Relaxed structures from a DFT study of InMe3 adsorbed on β-Si3N4(0001) with 6.0 Cl and 6.0 NH per nm²

They can include metastable forms and reference structures, such as a clean host or a free molecule. Learned potentials proposed many of the starting structures, and made any amorphous part.

A slab (C3Cl9H36InN60Si45), relaxed in r2SCAN+rVV10 with the first 60 atoms held:
154
Lattice="13.1581 0 0 -6.5791 11.3953 0 0 0 30" pbc="T T F"
H 10.907 0.976 5
H 6.859 1.361 5
H 1.971 1.461 5
H 4.328 4.775 5
H 0.28 5.159 5
H 8.55 5.26 5
H -2.251 8.573 5
H 6.859 8.957 5
H 1.971 9.058 5
H 4.546 1.866 5.36
H -0.657 2.727 5.36
H 9.268 3.005 5.359
H -2.033 5.664 5.36
H 5.922 6.525 5.36
H 2.689 6.803 5.359
H 4.546 9.463 5.36
H -0.657 10.323 5.36
H -3.89 10.602 5.359
N 8.772 0 6.197
Si 10.487 0.212 6.197
Si 7.731 1.379 6.197
Si 1.52 2.207 6.197
N -0.203 2.392 6.197
N 4.609 2.426 6.197
N 8.752 2.779 6.197
N 2.193 3.798 6.197
Si 3.908 4.011 6.197
Si 1.152 5.177 6.197
Si 8.099 6.006 6.197
N -1.97 6.225 6.197
N 6.376 6.191 6.197
N 2.173 6.577 6.197
N -4.386 7.597 6.197
Si -2.672 7.809 6.197
Si 7.731 8.975 6.197
Si 1.52 9.804 6.197
N -0.203 9.989 6.197
N 4.609 10.023 6.197
N -4.406 10.375 6.197
N 4.386 0 7.649
N 10.985 1.02 7.649
N 1.97 1.372 7.649
N 6.782 1.406 7.649
Si 5.059 1.591 7.649
Si -1.152 2.42 7.649
Si 9.251 3.586 7.649
N -2.193 3.799 7.649
N 4.406 4.818 7.649
N 0.203 5.205 7.649
N 8.549 5.171 7.649
Si -1.52 5.389 7.649
Si 5.427 6.218 7.649
Si 2.672 7.384 7.649
N 4.386 7.597 7.649
N -2.173 8.617 7.649
N 1.97 8.969 7.649
N 6.782 9.003 7.649
Si 5.059 9.188 7.649
Si -1.152 10.017 7.649
Si -3.908 11.183 7.649
N 8.772 0 9.105
Si 10.489 0.205 9.099
Si 7.736 1.384 9.097
Si 1.512 2.209 9.099
N -0.215 2.389 9.098
N 4.617 2.418 9.097
N 8.755 2.79 9.097
N 2.193 3.798 9.105
Si 3.909 4.003 9.097
Si 1.156 5.182 9.099
Si 8.092 6.008 9.098
N -1.962 6.217 9.098
N 6.365 6.187 9.097
N 2.176 6.588 9.098
N -4.386 7.597 9.105
Si -2.67 7.803 9.098
Si 7.736 8.981 9.099
Si 1.513 9.806 9.098
N -0.214 9.986 9.098
N 4.618 10.015 9.098
N -4.404 10.387 9.098
N 6.785 1.391 10.549
N 4.39 4.824 10.548
N 8.561 5.182 10.549
N 4.386 0 10.648
N 10.968 1.026 10.551
N 1.983 1.384 10.551
Si 5.069 1.587 10.557
Si -1.16 2.413 10.558
Si 9.249 3.597 10.557
N -2.194 3.798 10.648
N 0.206 5.187 10.551
Si -1.51 5.386 10.558
Si 5.419 6.212 10.557
Si 2.669 7.395 10.558
N 4.386 7.597 10.648
N -2.19 8.623 10.551
N 1.983 8.98 10.551
N 6.786 8.986 10.551
Si 5.069 9.185 10.558
Si -1.16 10.01 10.558
Si -3.91 11.193 10.558
N -0.143 2.391 11.923
N 4.578 2.481 11.922
N 8.72 2.725 11.922
N 6.437 6.19 11.922
N -2.002 6.278 11.922
N 2.142 6.523 11.922
N -0.141 9.989 11.923
N 4.579 10.077 11.923
N -4.438 10.322 11.923
Si 10.466 0.22 11.994
Si 7.736 1.355 11.988
Si 1.536 2.221 11.994
Si 3.884 4.018 11.988
Si 1.155 5.154 11.994
Si 8.116 6.022 11.989
Si -2.693 7.818 11.994
Si 7.734 8.954 11.994
Si 1.537 9.819 11.994
N 8.772 0 12.059
N 2.192 3.798 12.059
N -4.386 7.597 12.06
H 4.56 1.947 12.783
H -0.6 2.651 12.788
H 9.191 2.977 12.783
H -1.992 5.754 12.788
H 5.984 6.472 12.782
H 2.592 6.793 12.788
H 4.581 9.55 12.787
H -0.601 10.244 12.788
H -3.983 10.588 12.788
Cl 10.962 1.102 13.796
Cl 6.716 1.35 13.79
Cl 2.051 1.351 13.797
Cl 4.389 4.904 13.789
Cl 0.144 5.148 13.797
Cl 8.624 5.142 13.792
Cl -2.193 8.695 13.797
Cl 2.048 8.946 13.797
Cl 6.722 8.944 13.796
H 4.285 2.448 15.72
H 8.842 2.502 15.751
H 6.577 6.431 15.798
In 6.541 3.787 16.532
H 5.32 1.299 16.596
C 4.938 2.32 16.585
C 8.615 3.136 16.61
H 9.305 3.979 16.623
C 6.09 5.911 16.625
H 5.019 6.107 16.59
H 4.328 2.475 17.478
H 8.778 2.538 17.509
H 6.489 6.327 17.553

A slab (C3Cl9H36InN60Si45), relaxed in r2SCAN+rVV10 with the first 60 atoms held:
154
Lattice="13.1581 0 0 -6.5791 11.3953 0 0 0 30" pbc="T T F"
H 10.907 0.976 5
H 6.859 1.361 5
H 1.971 1.461 5
H 4.328 4.775 5
H 0.28 5.159 5
H 8.55 5.26 5
H -2.251 8.573 5
H 6.859 8.957 5
H 1.971 9.058 5
H 4.546 1.866 5.36
H -0.657 2.727 5.36
H 9.268 3.005 5.359
H -2.033 5.664 5.36
H 5.922 6.525 5.36
H 2.689 6.803 5.359
H 4.546 9.463 5.36
H -0.657 10.323 5.36
H -3.89 10.602 5.359
N 8.772 0 6.197
Si 10.487 0.212 6.197
Si 7.731 1.379 6.197
Si 1.52 2.207 6.197
N -0.203 2.392 6.197
N 4.609 2.426 6.197
N 8.752 2.779 6.197
N 2.193 3.798 6.197
Si 3.908 4.011 6.197
Si 1.152 5.177 6.197
Si 8.099 6.006 6.197
N -1.97 6.225 6.197
N 6.376 6.191 6.197
N 2.173 6.577 6.197
N -4.386 7.597 6.197
Si -2.672 7.809 6.197
Si 7.731 8.975 6.197
Si 1.52 9.804 6.197
N -0.203 9.989 6.197
N 4.609 10.023 6.197
N -4.406 10.375 6.197
N 4.386 0 7.649
N 10.985 1.02 7.649
N 1.97 1.372 7.649
N 6.782 1.406 7.649
Si 5.059 1.591 7.649
Si -1.152 2.42 7.649
Si 9.251 3.586 7.649
N -2.193 3.799 7.649
N 4.406 4.818 7.649
N 0.203 5.205 7.649
N 8.549 5.171 7.649
Si -1.52 5.389 7.649
Si 5.427 6.218 7.649
Si 2.672 7.384 7.649
N 4.386 7.597 7.649
N -2.173 8.617 7.649
N 1.97 8.969 7.649
N 6.782 9.003 7.649
Si 5.059 9.188 7.649
Si -1.152 10.017 7.649
Si -3.908 11.183 7.649
N 8.772 0 9.105
Si 10.489 0.205 9.097
Si 7.736 1.384 9.097
Si 1.513 2.209 9.099
N -0.214 2.389 9.097
N 4.617 2.419 9.098
N 8.755 2.79 9.098
N 2.193 3.799 9.105
Si 3.909 4.004 9.099
Si 1.156 5.182 9.099
Si 8.092 6.008 9.099
N -1.961 6.217 9.098
N 6.364 6.187 9.098
N 2.176 6.588 9.098
N -4.386 7.597 9.105
Si -2.67 7.803 9.099
Si 7.735 8.981 9.099
Si 1.512 9.806 9.097
N -0.215 9.986 9.098
N 4.617 10.015 9.098
N -4.404 10.387 9.098
N 10.968 1.027 10.548
N 6.785 1.389 10.547
N 1.983 8.981 10.549
N 4.385 0 10.648
N 1.982 1.384 10.551
Si 5.068 1.587 10.557
Si -1.16 2.414 10.557
Si 9.249 3.598 10.557
N -2.193 3.8 10.647
N 4.39 4.823 10.551
N 0.207 5.189 10.552
N 8.562 5.183 10.551
Si -1.51 5.388 10.558
Si 5.42 6.211 10.558
Si 2.67 7.395 10.558
N 4.386 7.596 10.648
N -2.191 8.623 10.551
N 6.785 8.986 10.551
Si 5.07 9.184 10.557
Si -1.161 10.01 10.558
Si -3.911 11.193 10.558
N -0.142 2.393 11.922
N 4.579 2.479 11.923
N 8.721 2.725 11.921
N 6.438 6.19 11.923
N -2.002 6.28 11.923
N 2.142 6.525 11.924
N -0.142 9.99 11.922
N 4.577 10.077 11.921
N -4.439 10.321 11.923
Si 10.466 0.221 11.988
Si 7.736 1.357 11.986
Si 1.537 2.223 11.994
Si 3.887 4.019 11.994
Si 1.156 5.155 11.994
Si 8.117 6.02 11.995
Si -2.695 7.818 11.995
Si 7.733 8.952 11.995
Si 1.536 9.819 11.99
N 8.772 0.001 12.062
N 2.193 3.799 12.06
N 8.771 7.597 12.061
H 4.554 1.943 12.782
H -0.595 2.674 12.782
H 9.165 2.998 12.789
H -2.003 5.752 12.787
H 5.981 6.454 12.787
H 2.611 6.779 12.784
H 4.584 9.553 12.788
H -0.601 10.242 12.789
H -3.98 10.583 12.786
Cl 10.968 1.104 13.79
Cl 2.05 1.349 13.796
Cl 6.723 1.349 13.79
Cl 4.388 4.898 13.797
Cl 0.143 5.149 13.796
Cl 8.624 5.143 13.797
Cl -2.194 8.7 13.796
Cl 6.719 8.948 13.797
Cl 2.047 8.951 13.796
H 9.346 2.604 15.833
H -0.223 9.921 15.783
H 4.22 10.329 15.872
H 5.66 0.012 16.462
In 8.428 0.128 16.588
H 7.746 2.807 16.566
C -0.143 10.652 16.589
C 8.699 2.284 16.651
C 3.574 10.208 16.742
H 3.27 9.163 16.812
H -0.321 10.125 17.529
H 9.179 2.576 17.587
H 4.16 10.463 17.628

A slab (C3Cl9H36InN60Si45), relaxed in r2SCAN+rVV10 with the first 60 atoms held:
154
Lattice="13.1581 0 0 -6.5791 11.3953 0 0 0 30" pbc="T T F"
H 10.907 0.976 5
H 6.859 1.361 5
H 1.971 1.461 5
H 4.328 4.775 5
H 0.28 5.159 5
H 8.55 5.26 5
H -2.251 8.573 5
H 6.859 8.957 5
H 1.971 9.058 5
H 4.546 1.866 5.36
H -0.657 2.727 5.36
H 9.268 3.005 5.359
H -2.033 5.664 5.36
H 5.922 6.525 5.36
H 2.689 6.803 5.359
H 4.546 9.463 5.36
H -0.657 10.323 5.36
H -3.89 10.602 5.359
N 8.772 0 6.197
Si 10.487 0.212 6.197
Si 7.731 1.379 6.197
Si 1.52 2.207 6.197
N -0.203 2.392 6.197
N 4.609 2.426 6.197
N 8.752 2.779 6.197
N 2.193 3.798 6.197
Si 3.908 4.011 6.197
Si 1.152 5.177 6.197
Si 8.099 6.006 6.197
N -1.97 6.225 6.197
N 6.376 6.191 6.197
N 2.173 6.577 6.197
N -4.386 7.597 6.197
Si -2.672 7.809 6.197
Si 7.731 8.975 6.197
Si 1.52 9.804 6.197
N -0.203 9.989 6.197
N 4.609 10.023 6.197
N -4.406 10.375 6.197
N 4.386 0 7.649
N 10.985 1.02 7.649
N 1.97 1.372 7.649
N 6.782 1.406 7.649
Si 5.059 1.591 7.649
Si -1.152 2.42 7.649
Si 9.251 3.586 7.649
N -2.193 3.799 7.649
N 4.406 4.818 7.649
N 0.203 5.205 7.649
N 8.549 5.171 7.649
Si -1.52 5.389 7.649
Si 5.427 6.218 7.649
Si 2.672 7.384 7.649
N 4.386 7.597 7.649
N -2.173 8.617 7.649
N 1.97 8.969 7.649
N 6.782 9.003 7.649
Si 5.059 9.188 7.649
Si -1.152 10.017 7.649
Si -3.908 11.183 7.649
N 8.772 0 9.105
Si 10.488 0.206 9.099
Si 7.736 1.384 9.099
Si 1.512 2.209 9.097
N -0.215 2.389 9.098
N 4.617 2.418 9.098
N 8.755 2.79 9.098
N 2.193 3.798 9.105
Si 3.909 4.003 9.097
Si 1.157 5.183 9.097
Si 8.092 6.008 9.099
N -1.962 6.217 9.097
N 6.365 6.187 9.098
N 2.176 6.588 9.098
N -4.386 7.597 9.105
Si -2.67 7.803 9.099
Si 7.735 8.98 9.099
Si 1.513 9.806 9.099
N -0.214 9.985 9.098
N 4.618 10.016 9.098
N -4.404 10.387 9.097
N 1.984 1.383 10.549
N 4.389 4.825 10.549
N 0.206 5.187 10.548
N 4.386 -0.001 10.648
N 10.968 1.026 10.551
N 6.786 1.389 10.551
Si 5.07 1.586 10.557
Si -1.161 2.413 10.557
Si 9.247 3.596 10.558
N -2.194 3.799 10.648
N 8.56 5.182 10.551
Si -1.511 5.386 10.557
Si 5.419 6.212 10.557
Si 2.67 7.396 10.558
N 4.386 7.598 10.648
N -2.189 8.621 10.551
N 1.983 8.981 10.551
N 6.786 8.987 10.551
Si 5.069 9.185 10.558
Si -1.159 10.009 10.558
Si -3.909 11.192 10.557
N -0.142 2.393 11.921
N 4.578 2.48 11.921
N 8.721 2.725 11.922
N 6.436 6.19 11.923
N -2.001 6.278 11.923
N 2.142 6.523 11.922
N -0.141 9.989 11.923
N 4.578 10.078 11.923
N -4.436 10.322 11.922
Si 10.465 0.222 11.995
Si 7.734 1.356 11.995
Si 1.536 2.221 11.988
Si 3.886 4.018 11.988
Si 1.156 5.155 11.988
Si 8.116 6.02 11.994
Si -2.693 7.817 11.994
Si 7.735 8.953 11.994
Si 1.538 9.819 11.995
N 8.772 0.001 12.06
N 2.193 3.798 12.063
N -4.386 7.596 12.06
H 4.589 1.956 12.788
H -0.599 2.648 12.787
H 9.178 2.988 12.786
H -2.019 5.744 12.783
H 5.984 6.475 12.783
H 2.592 6.792 12.788
H 4.577 9.55 12.786
H -0.597 10.253 12.787
H -3.966 10.573 12.782
Cl 10.968 1.102 13.797
Cl 2.047 1.345 13.791
Cl 6.721 1.353 13.797
Cl 4.384 4.899 13.793
Cl 0.142 5.144 13.791
Cl 8.627 5.147 13.796
Cl -2.192 8.697 13.796
Cl 2.05 8.944 13.796
Cl 6.722 8.947 13.796
H 4.256 2.284 15.647
H 0.074 2.492 15.818
H 2.072 6.551 15.762
In 2.283 3.939 16.577
C 2.585 6.092 16.608
H 3.643 6.35 16.564
C 3.997 2.603 16.658
C 0.267 3.131 16.681
H -0.481 3.924 16.707
H 4.864 3.109 17.083
H 3.778 1.711 17.247
H 2.16 6.516 17.52
H 0.157 2.516 17.577

A slab (C3Cl9H36InN60Si45), relaxed in r2SCAN+rVV10 with the first 60 atoms held:
154
Lattice="13.1581 0 0 -6.5791 11.3953 0 0 0 30" pbc="T T F"
H 10.907 0.976 5
H 6.859 1.361 5
H 1.971 1.461 5
H 4.328 4.775 5
H 0.28 5.159 5
H 8.55 5.26 5
H -2.251 8.573 5
H 6.859 8.957 5
H 1.971 9.058 5
H 4.546 1.866 5.36
H -0.657 2.727 5.36
H 9.268 3.005 5.359
H -2.033 5.664 5.36
H 5.922 6.525 5.36
H 2.689 6.803 5.359
H 4.546 9.463 5.36
H -0.657 10.323 5.36
H -3.89 10.602 5.359
N 8.772 0 6.197
Si 10.487 0.212 6.197
Si 7.731 1.379 6.197
Si 1.52 2.207 6.197
N -0.203 2.392 6.197
N 4.609 2.426 6.197
N 8.752 2.779 6.197
N 2.193 3.798 6.197
Si 3.908 4.011 6.197
Si 1.152 5.177 6.197
Si 8.099 6.006 6.197
N -1.97 6.225 6.197
N 6.376 6.191 6.197
N 2.173 6.577 6.197
N -4.386 7.597 6.197
Si -2.672 7.809 6.197
Si 7.731 8.975 6.197
Si 1.52 9.804 6.197
N -0.203 9.989 6.197
N 4.609 10.023 6.197
N -4.406 10.375 6.197
N 4.386 0 7.649
N 10.985 1.02 7.649
N 1.97 1.372 7.649
N 6.782 1.406 7.649
Si 5.059 1.591 7.649
Si -1.152 2.42 7.649
Si 9.251 3.586 7.649
N -2.193 3.799 7.649
N 4.406 4.818 7.649
N 0.203 5.205 7.649
N 8.549 5.171 7.649
Si -1.52 5.389 7.649
Si 5.427 6.218 7.649
Si 2.672 7.384 7.649
N 4.386 7.597 7.649
N -2.173 8.617 7.649
N 1.97 8.969 7.649
N 6.782 9.003 7.649
Si 5.059 9.188 7.649
Si -1.152 10.017 7.649
Si -3.908 11.183 7.649
N 8.772 0 9.105
Si 10.489 0.205 9.097
Si 7.736 1.384 9.097
Si 1.513 2.209 9.099
N -0.214 2.389 9.097
N 4.617 2.419 9.098
N 8.755 2.79 9.098
N 2.193 3.798 9.105
Si 3.909 4.004 9.099
Si 1.156 5.182 9.099
Si 8.092 6.008 9.099
N -1.961 6.217 9.098
N 6.365 6.186 9.098
N 2.176 6.588 9.098
N -4.386 7.597 9.105
Si -2.67 7.803 9.099
Si 7.736 8.981 9.099
Si 1.512 9.806 9.097
N -0.214 9.986 9.098
N 4.617 10.015 9.098
N -4.404 10.387 9.098
N 10.968 1.027 10.548
N 6.785 1.389 10.549
N 1.984 8.98 10.549
N 4.385 0 10.647
N 1.981 1.383 10.552
Si 5.068 1.587 10.557
Si -1.16 2.414 10.557
Si 9.249 3.598 10.557
N -2.192 3.8 10.647
N 4.39 4.823 10.551
N 0.207 5.189 10.551
N 8.562 5.183 10.551
Si -1.51 5.388 10.558
Si 5.42 6.21 10.558
Si 2.671 7.394 10.557
N 4.387 7.596 10.648
N -2.19 8.623 10.551
N 6.786 8.986 10.551
Si 5.07 9.183 10.557
Si -1.161 10.01 10.557
Si -3.91 11.193 10.558
N -0.143 2.392 11.923
N 4.578 2.479 11.923
N 8.723 2.725 11.921
N 6.439 6.19 11.923
N -2.001 6.28 11.923
N 2.142 6.525 11.923
N -0.141 9.989 11.921
N 4.578 10.077 11.921
N -4.437 10.321 11.922
Si 10.465 0.219 11.986
Si 7.735 1.358 11.989
Si 1.536 2.222 11.994
Si 3.886 4.018 11.994
Si 1.156 5.155 11.994
Si 8.118 6.02 11.995
Si -2.693 7.819 11.995
Si 7.734 8.952 11.995
Si 1.537 9.819 11.989
N 8.772 0 12.062
N 2.192 3.798 12.06
N -4.386 7.597 12.061
H 4.563 1.946 12.783
H -0.595 2.681 12.781
H 9.171 2.996 12.788
H -2.002 5.752 12.786
H 5.982 6.455 12.787
H 2.612 6.777 12.783
H 4.595 9.558 12.79
H -0.6 10.239 12.788
H -3.981 10.585 12.787
Cl 10.965 1.099 13.791
Cl 2.047 1.348 13.797
Cl 6.725 1.357 13.794
Cl 4.386 4.899 13.796
Cl 0.143 5.148 13.796
Cl 8.63 5.145 13.797
Cl -2.189 8.698 13.797
Cl 2.049 8.947 13.794
Cl 6.721 8.952 13.797
H 8.72 2.591 15.824
H 0.077 10.522 15.794
H 4.244 9.318 15.916
H 5.234 10.728 16.343
H 10.314 2.497 16.6
C 4.347 10.153 16.61
In 2.557 11.386 16.595
C 9.278 2.16 16.657
C 0.602 10.444 16.748
H 0.691 9.388 17.003
H -0.004 10.944 17.505
H 8.837 2.539 17.581
H 4.493 9.735 17.609

A slab (C3Cl9H36InN60Si45), relaxed in r2SCAN+rVV10 with the first 60 atoms held:
154
Lattice="13.1581 0 0 -6.5791 11.3953 0 0 0 30" pbc="T T F"
H 10.907 0.976 5
H 6.859 1.361 5
H 1.971 1.461 5
H 4.328 4.775 5
H 0.28 5.159 5
H 8.55 5.26 5
H -2.251 8.573 5
H 6.859 8.957 5
H 1.971 9.058 5
H 4.546 1.866 5.36
H -0.657 2.727 5.36
H 9.268 3.005 5.359
H -2.033 5.664 5.36
H 5.922 6.525 5.36
H 2.689 6.803 5.359
H 4.546 9.463 5.36
H -0.657 10.323 5.36
H -3.89 10.602 5.359
N 8.772 0 6.197
Si 10.487 0.212 6.197
Si 7.731 1.379 6.197
Si 1.52 2.207 6.197
N -0.203 2.392 6.197
N 4.609 2.426 6.197
N 8.752 2.779 6.197
N 2.193 3.798 6.197
Si 3.908 4.011 6.197
Si 1.152 5.177 6.197
Si 8.099 6.006 6.197
N -1.97 6.225 6.197
N 6.376 6.191 6.197
N 2.173 6.577 6.197
N -4.386 7.597 6.197
Si -2.672 7.809 6.197
Si 7.731 8.975 6.197
Si 1.52 9.804 6.197
N -0.203 9.989 6.197
N 4.609 10.023 6.197
N -4.406 10.375 6.197
N 4.386 0 7.649
N 10.985 1.02 7.649
N 1.97 1.372 7.649
N 6.782 1.406 7.649
Si 5.059 1.591 7.649
Si -1.152 2.42 7.649
Si 9.251 3.586 7.649
N -2.193 3.799 7.649
N 4.406 4.818 7.649
N 0.203 5.205 7.649
N 8.549 5.171 7.649
Si -1.52 5.389 7.649
Si 5.427 6.218 7.649
Si 2.672 7.384 7.649
N 4.386 7.597 7.649
N -2.173 8.617 7.649
N 1.97 8.969 7.649
N 6.782 9.003 7.649
Si 5.059 9.188 7.649
Si -1.152 10.017 7.649
Si -3.908 11.183 7.649
N 8.773 0.001 9.106
Si 10.489 0.207 9.099
Si 7.736 1.385 9.097
Si 1.513 2.211 9.097
N -0.215 2.39 9.098
N 4.615 2.417 9.093
N 8.755 2.791 9.098
N 2.193 3.8 9.105
Si 3.912 4.004 9.101
Si 1.158 5.183 9.099
Si 8.088 6.009 9.097
N -1.962 6.215 9.099
N 6.364 6.193 9.098
N 2.177 6.59 9.102
N -4.386 7.597 9.106
Si -2.67 7.801 9.098
Si 7.735 8.981 9.099
Si 1.514 9.806 9.099
N -0.213 9.983 9.097
N 4.619 10.018 9.098
N -4.406 10.387 9.097
N 1.984 1.387 10.549
N 6.784 1.391 10.548
Si 5.064 1.583 10.55
N 4.398 4.821 10.544
N 10.97 1.028 10.553
Si -1.157 2.415 10.559
Si 9.246 3.599 10.558
N 0.209 5.186 10.552
N 8.545 5.181 10.555
Si -1.507 5.386 10.559
Si 5.413 6.21 10.556
Si 2.673 7.4 10.561
N 4.389 7.602 10.649
N -2.191 8.619 10.551
N 1.984 8.985 10.554
N 6.787 8.992 10.554
Si 5.071 9.19 10.56
Si -1.162 10.008 10.554
Si -3.909 11.197 10.554
N -2.194 11.39 10.635
N -2.195 3.8 10.651
N -0.131 2.4 11.921
N 4.561 2.462 11.906
N 8.716 2.731 11.924
N 6.417 6.189 11.941
N -2.006 6.276 11.923
N 2.147 6.532 11.93
N -0.146 9.996 11.919
N 4.576 10.079 11.927
N -4.43 10.329 11.923
Si 10.464 0.223 11.994
Si 7.732 1.361 11.987
Si 1.552 2.241 11.986
Si 3.924 4.037 12.024
Si 1.168 5.156 11.991
Si 8.103 6.027 11.992
Si -2.699 7.815 11.991
Si 7.737 8.966 11.996
Si 1.533 9.826 11.994
N 8.77 0.008 12.062
N 2.208 3.812 12.069
N 8.765 7.599 12.061
H 4.57 1.927 12.764
H -0.588 2.66 12.786
H 9.198 2.972 12.781
H -2.011 5.746 12.785
H 6.004 6.635 12.754
H 2.457 6.916 12.814
H 4.568 9.55 12.791
H -0.607 10.242 12.785
H -3.972 10.595 12.785
C 4.452 4.719 13.674
Cl 10.965 1.111 13.794
Cl 2.053 1.361 13.802
Cl 6.723 1.366 13.802
H 5.52 4.572 13.84
Cl 8.623 5.149 13.797
Cl 0.151 5.173 13.8
Cl -2.195 8.692 13.797
Cl 6.724 8.949 13.793
Cl 2.037 8.966 13.8
H 4.186 5.761 13.857
H 3.878 4.09 14.37
Cl 4.308 7.555 16.081
H 1.971 4.822 16.243
H 6.936 3.935 16.294
H 7.236 5.675 16.528
In 4.587 5.241 16.686
H 2.657 3.312 16.895
C 6.673 4.814 16.881
C 2.644 4.397 16.987
H 6.916 4.622 17.927
H 2.283 4.666 17.98

A slab (C3Cl9H36InN60Si45), relaxed in r2SCAN+rVV10 with the first 60 atoms held:
154
Lattice="13.1581 0 0 -6.5791 11.3953 0 0 0 30" pbc="T T F"
H 10.907 0.976 5
H 6.859 1.361 5
H 1.971 1.461 5
H 4.328 4.775 5
H 0.28 5.159 5
H 8.55 5.26 5
H -2.251 8.573 5
H 6.859 8.957 5
H 1.971 9.058 5
H 4.546 1.866 5.36
H -0.657 2.727 5.36
H 9.268 3.005 5.359
H -2.033 5.664 5.36
H 5.922 6.525 5.36
H 2.689 6.803 5.359
H 4.546 9.463 5.36
H -0.657 10.323 5.36
H -3.89 10.602 5.359
N 8.772 0 6.197
Si 10.487 0.212 6.197
Si 7.731 1.379 6.197
Si 1.52 2.207 6.197
N -0.203 2.392 6.197
N 4.609 2.426 6.197
N 8.752 2.779 6.197
N 2.193 3.798 6.197
Si 3.908 4.011 6.197
Si 1.152 5.177 6.197
Si 8.099 6.006 6.197
N -1.97 6.225 6.197
N 6.376 6.191 6.197
N 2.173 6.577 6.197
N -4.386 7.597 6.197
Si -2.672 7.809 6.197
Si 7.731 8.975 6.197
Si 1.52 9.804 6.197
N -0.203 9.989 6.197
N 4.609 10.023 6.197
N -4.406 10.375 6.197
N 4.386 0 7.649
N 10.985 1.02 7.649
N 1.97 1.372 7.649
N 6.782 1.406 7.649
Si 5.059 1.591 7.649
Si -1.152 2.42 7.649
Si 9.251 3.586 7.649
N -2.193 3.799 7.649
N 4.406 4.818 7.649
N 0.203 5.205 7.649
N 8.549 5.171 7.649
Si -1.52 5.389 7.649
Si 5.427 6.218 7.649
Si 2.672 7.384 7.649
N 4.386 7.597 7.649
N -2.173 8.617 7.649
N 1.97 8.969 7.649
N 6.782 9.003 7.649
Si 5.059 9.188 7.649
Si -1.152 10.017 7.649
Si -3.908 11.183 7.649
Si 10.49 0.206 9.098
Si 7.736 1.382 9.098
Si 1.511 2.206 9.105
N -0.215 2.393 9.093
N 4.62 2.417 9.102
N 8.751 2.79 9.096
N 2.194 3.797 9.107
Si 3.908 4.001 9.097
Si 1.157 5.179 9.097
Si 8.09 6.008 9.097
N -1.96 6.219 9.097
N 6.363 6.186 9.098
N 2.179 6.585 9.097
N -4.386 7.597 9.106
Si -2.669 7.803 9.098
Si 7.739 8.983 9.098
Si 1.514 9.804 9.099
N -0.213 9.984 9.098
N 4.619 10.015 9.099
N -4.399 10.384 9.098
N 2.194 11.393 9.105
N 10.97 1.029 10.548
N 1.974 1.38 10.548
N 0.208 5.185 10.549
N 6.79 1.387 10.552
Si 5.074 1.582 10.56
Si -1.16 2.423 10.552
Si 9.247 3.599 10.553
N 10.958 3.804 10.634
N 4.39 4.819 10.554
N 8.555 5.183 10.551
Si -1.507 5.385 10.555
Si 5.419 6.209 10.558
Si 2.67 7.388 10.559
N -2.187 8.62 10.553
N 1.984 8.976 10.552
N 6.791 8.995 10.554
Si 5.072 9.185 10.558
Si -1.158 10.008 10.559
Si -3.911 11.202 10.556
N 4.388 7.596 10.652
N -2.191 11.392 10.651
N -0.151 2.425 11.908
N 4.589 2.472 11.934
N 8.728 2.725 11.919
N 6.438 6.197 11.924
N -2 6.274 11.923
N 2.148 6.503 11.918
N -0.137 9.988 11.924
N 4.586 10.079 11.923
N -4.429 10.333 11.933
Si 10.471 0.222 11.988
Si 7.744 1.355 11.992
Si 1.529 2.164 12.046
Si 3.87 3.995 11.977
Si 1.161 5.128 11.988
Si 8.118 6.025 11.991
Si -2.687 7.814 11.995
Si 7.744 8.96 11.992
Si 1.541 9.819 11.991
N 2.194 3.774 12.083
N -4.383 7.601 12.064
N 2.201 11.392 12.058
H 4.666 1.97 12.81
H -0.624 2.651 12.773
H 9.187 2.99 12.781
H -2.002 5.743 12.784
H 5.997 6.534 12.771
H 2.571 6.795 12.79
H 4.568 9.548 12.784
H -0.59 10.264 12.787
H -3.887 10.519 12.768
C 1.854 1.344 13.669
H 1.177 0.506 13.835
Cl 10.971 1.094 13.799
Cl 6.743 1.347 13.795
Cl 4.419 4.901 13.799
Cl 0.146 5.157 13.798
Cl 8.629 5.151 13.795
Cl -2.19 8.701 13.795
Cl 2.058 8.938 13.793
Cl 6.725 8.946 13.799
H 2.874 1.02 13.872
H 1.634 2.103 14.429
H 7.026 3.636 15.968
H 1.843 4.095 16.033
Cl 4.317 1.291 16.225
In 4.43 3.67 16.606
H 6.653 5.264 16.587
C 6.496 4.197 16.736
C 2.432 4.366 16.908
H 2.394 5.445 17.044
H 6.88 3.909 17.716
H 2.011 3.871 17.783
